Simulation summary

Cd3ZnS3Te [P3m1], -1.5% biaxial strain in the (0001) plane / Stillinger-Weber (force field) / lowest zone-center optical phonon frequency (negative if imaginary) 47.24 cm⁻¹
Hf2TiC2 [R-3m] / HSE06 hybrid DFT / lowest zone-center optical phonon frequency (negative if imaginary) 87.26 cm⁻¹
LaPtSn3 [I4mm] / r2SCAN meta-GGA / lowest zone-center optical phonon frequency (negative if imaginary) 49.75 cm⁻¹
ordered Ta1.5Nb1.5Pt [Pmm2] / MACE-MPA-0 (machine-learned potential) / lowest zone-center optical phonon frequency (negative if imaginary) 68.35 cm⁻¹
Cd5MgSSe5 [R3] / DFT (PBEsol) / lowest zone-center optical phonon frequency (negative if imaginary) 35.24 cm⁻¹
MnFe3 [Pm-3m] / MACE-MPA-0 (machine-learned potential) / lowest zone-center optical phonon frequency (negative if imaginary) 131.2 cm⁻¹
Cu2Al [Cmc21] / PET-MAD-S 1.6 (machine-learned potential) / lowest zone-center optical phonon frequency (negative if imaginary) 77.06 cm⁻¹
ZrIrZnIn [F-43m] / r2SCAN meta-GGA / lowest zone-center optical phonon frequency (negative if imaginary) 98.20 cm⁻¹
Zr2Ga [I4/mcm] / MACE-MPA-0 (machine-learned potential) / lowest zone-center optical phonon frequency (negative if imaginary) 73.29 cm⁻¹
TaPt [P4/nmm] / EAM (force field) (remark: doubtful: it relaxed to a cell whose proportions differ from the given one's by over 8%) / lowest zone-center optical phonon frequency (negative if imaginary) 91.40 cm⁻¹
BAl2P3 [Immm] / r2SCAN meta-GGA / lowest zone-center optical phonon frequency (negative if imaginary) -507.2 cm⁻¹
NiAuPb2 [P-3m1], -3.6% biaxial strain in the (10-10) plane, other dimensions held / PET-MAD-S 1.6 (machine-learned potential) / lowest zone-center optical phonon frequency (negative if imaginary) 82.83 cm⁻¹